Within DFT (PBEsol), Al6PAs5 [C222, No. 21] (-1.5% biaxial strain parallel to (001)) (remark: without LO-TO splitting) is found to have a highest optical phonon frequency at Γ of 420 cm^-1.
Within DFT (PBEsol), Nb4B2SnTe [P-6m2] (+2.4% uniaxial strain along [11-20]) (remark: without LO-TO splitting) is found to have a highest optical phonon frequency at Γ of 636 cm^-1.
GaAl4P3Se3 [Pmm2, No. 25] was studied in DFT (PBEsol) (remark: without LO-TO splitting), where its highest optical phonon frequency at Γ equals 452 cm^-1.
Within MACE-MPA-0 (machine-learned potential), GaGeAs [R-3m, No. 166] (remark: without LO-TO splitting) is found to have a highest optical phonon frequency at Γ of 261 cm^-1.